1. hydroxylated α-cristobalite SiO2(101) with 4.9 single silanols per nm², reaction O-Ru(EtCp)* + H2O + H2O → O-Ru(OH)* + EtCpH + H2O (co-reactant's ligand exchange; following O-H* + Ru(EtCp)(dmpd) → O-Ru(EtCp)* + Hdmpd; the grafted Ru is bonded to one O and one OH of the surface; dmpd = 2,4-dimethylpentadienyl), 1.63 nm² cell: HSE06-D3(BJ)//r2SCAN+rVV10 (remark: r2SCAN+rVV10 missed its lab check on barriers; a lower path may exist; a spin crossing wasn't calculated; other bonds change too) maximum uphill energy along the full pathway through desorption, from any state to any later one 3.89 eV
2. bare amorphous InGaZnO4, C atom (in C6H15InN; bonded to 2 H, C and In) of reacted (3-dimethylaminopropyl)dimethylindium (split into C6H15InN (on O) and CH3 (on In)), coverage 0.86 per nm²: PBEsol ΔSCF on r2SCAN+rVV10 geometries (remark: its lab check passed, but had no case like this; one small patch, and a learned potential made the glass; other products may be lower) C 1s XPS peak position on a binding-energy scale zeroed at the adsorbate-free surface's vacuum level and calibrated with one measured line 289.69 eV
3. monoclinic HfO2 (P21/c), Sn on Hf's site next to interstitial N, charge +3, atom: N with 3 O at 1.39 to 1.43 Å, 1 Sn at 2.29 Å and 2 Hf at 2.81 to 2.85 Å, part of the defect: r2SCAN ΔSCF (remark: such values missed their lab check) N 1s BE shift referenced to the nitrogen-on-oxygen defect with charge -1 9.79 eV, initial-state component of the N 1s XPS chemical shift, referenced to nitrogen substituting for oxygen in the -1 charge state 9.14 eV, core-hole screening contribution to the N 1s binding-energy shift with respect to substitutional N_O with charge -1 0.65 eV
4. clean ruthenium (0001) surface, reaction Ru(dmpd)2 → C14H21Ru* + H* (by C-H scission; Ru(dmpd)2 = bis(2,4-dimethylpentadienyl)ruthenium) at a full inhibitor layer of (dimethylamino)trimethylsilane (bound by SiMe3(NMe2) → SiC5H14N* + ½ H2; 1.9 per nm²), less one molecule per cell,, 1.57 nm² cell, gas at 10 Pa: transition-state theory on rev-vdW-DF2//r2SCAN+rVV10 (remark: not checked against measurements; the inhibitors move aside, over an unknown barrier; with estimated vibrations) log₁₀ of the net reaction rate per surface site (s⁻¹) at 150 °C, side reactions ignored 4.2, log₁₀ of the net reaction rate per surface site (s⁻¹) at 250 °C, side reactions ignored 4.1, log₁₀ of the net reaction rate per surface site (s⁻¹) at 350 °C, side reactions ignored 4.1